Formula, Space group, Case, Functional, Remark, Result
Zn2MgSrGe2, P-3m1, under biaxial strain of -0.8% in the (0001) plane, PET-MAD-S 1.6 (machine-learned potential), without LO-TO splitting, highest zone-center phonon 231 cm⁻¹
molybdenum phosphide, P-6m2, shear strain of +2.4% between the [11-20] and [0001] directions, DFT (PBEsol), -, density of states within about 0.2 eV of the Fermi level 0.387 states/eV per atom; mean Fermi velocity 6.268 10⁵ m/s; energy relative to the unstrained cell 4.585 meV/atom; shear stress 4.358 GPa
Pd2TiLa, P4/mmm, cell parameters taken from LaScPd2, DFT-LDA, doubtful, mean Fermi velocity 2.940 10⁵ m/s
NbRu2Al, Fm-3m, "+1.5% uniaxial strain along [111], other dimensions held", r2SCAN meta-GGA, without LO-TO splitting, highest zone-center phonon 303 cm⁻¹
Hg2Cu3S5, R3m, -, r2SCAN+D4, -, formation energy -0.2 eV per atom
AlGa5As4Sb2, Pmm2, -, MACE-MPA-0 (machine-learned potential), -, volume 25 Å³ per atom
NaIF2, P63/mmc, -, DFT (PBEsol), -, lowest optical phonon at the zone centre (negative if imaginary) -65.13 cm⁻¹
Mn2Ni3Co, P3m1, -, r2SCAN meta-GGA, -, density of states within about 0.2 eV of the Fermi level 1.064 states/eV per atom; spin polarisation near the Fermi level -43.21 %; largest spin moment on one atom 3.257 μB
BaPtZnIn, R3m, +0.75% uniaxial strain along [0001], PET-OMAD-S (machine-learned potential), -, volume 26 Å³ per atom
Nb3ZrC4, Pm-3m, -, r2SCAN+SOC, -, calculated band gap 0.0 eV
Bi2BaO4, C2/m, -, RS-DDH, -, calculated smallest direct gap 4.245 eV
Au2IrMg3, P4/mmm, -, MACE-MPA-0 (machine-learned potential), -, formation energy -0.5 eV per atom
CaSb2S3O, Cm, -, HSE06 hybrid DFT, -, volume 25 Å³ per atom
ZnPdLa2O6, R-3, -, MN12-SX, -, calculated band gap 3.6 eV
SnCuGe2O6, R3, -, r2SCAN+rVV10, -, formation energy -1.5 eV per atom
rhombohedral ZnIn2S4, R3m, "+1.5% biaxial strain in the (0001) plane, other dimensions held", PET-OMAD-S+D3(BJ) (machine-learned potential), without LO-TO splitting, highest zone-center phonon 360 cm⁻¹